Calculated properties

We ran r²SCAN on O on N's site with added H near the interface of Si3N4 on the polar faces of GaN (6.0 Å into the GaN from interface 2, the N face, (000-1), of GaN against Si3N4) (remark: one site in one model; the same calculation in HSE06 missed its lab check) and found that its (+2/0) charge transition level above the VBM of GaN is 2.00 eV.
When an O interstitial near the HfO2/GaN(0001) interface (5.4 Å into the GaN from interface 2, the N face, (000-1), of GaN against HfO2, bonded to 4 Ga at charge +2, bonded to 2 Ga + 1 N at charge 0) is calculated with HSE06 (remark: one site in one model; a metastable level; includes a wider rearrangement of the stack; the defect moves or rebonds away from this site; this method missed its lab check), the (+2/+1) charge transition level above the VBM of GaN is 1.51 eV, the EC − Et (+2/+1, GaN) is 1.70 eV, the (+2/+1) charge transition level above the VBM of amorphous HfO2 is 2.14 eV, the trap depth below the conduction band of amorphous HfO2, +2/+1 transition is 3.42 eV, the (+1/0) charge transition level above the VBM of GaN is 1.31 eV and the EC − Et (+1/0, GaN) is 1.90 eV.
We ran HISS on an O vacancy with added 2 H near the interface of Al2O3 on GaN(0001) (2.7 Å into the amorphous Al2O3 from interface 1, the Ga face, (0001), of GaN against Al2O3) (remark: one site in one model; the same calculation in HSE06 missed its lab check) and found that its (+2/0) charge transition level above the VBM of GaN is 2.80 eV.
When a Ga vacancy near the interface between SiO2 and GaN(1-100) (GaN side of interface 2, depth 4.3 Å, 4 N first neighbours) is calculated with TASK (remark: one site in one model; one charge is only metastable; the defect moves or rebonds away from this site; not converged with the cell's size; the same calculation in HSE06 missed its lab check), the (+4/+3) charge transition level above the VBM of GaN is -0.60 eV.
When Ga-vacancy defect near the interface of a pseudomorphically strained Al0.25Ga0.75N epilayer on GaN(0001) (1.6 Å from interface 1 toward the Al0.25Ga0.75N interior, Ga-face ((0001)) GaN abutting Al0.25Ga0.75N, 4 N neighbour shell) is calculated with r²SCAN (remark: one site in one model; the same calculation in HSE06 missed its lab check), the (0/-1) charge transition level above the VBM of GaN is 0.92 eV, the (-1/-2) charge transition level above the VBM of GaN is 1.28 eV and the (-2/-3) charge transition level above the VBM of GaN is 1.74 eV.
We ran r²SCAN on an H interstitial near the Al2SiO5/GaN(0001) interface (amorphous Al2SiO5 side of interface 1, 1.8 Å in, GaN Ga face (0001), bonds to 1 O when q = +1, to 1 Si when q = -1) (remark: one site in one model; a metastable level in HSE06; includes a wider rearrangement of the stack; the H stays a proton, with its electrons on the stack's own atoms; not converged with the cell's size; the same calculation in HSE06 missed its lab check) and found that its (0/-1) charge transition level above the VBM of GaN is 0.60 eV.
We ran HISS on a near-interface V_N in a pseudomorphic Al0.5Ga0.5N/GaN(0001) heterostructure (in GaN, 0.9 Å from interface 2 (GaN (000-1), N face, against Al0.5Ga0.5N), 1 Al + 3 Ga neighbours) (remark: one site in one model; the same calculation in HSE06 missed its lab check) and found that its (+3/+1) charge transition level above the VBM of GaN is 0.95 eV, its (+1/0) charge transition level above the VBM of GaN is 3.68 eV and its (0/-1) charge transition level above the VBM of GaN is 3.85 eV.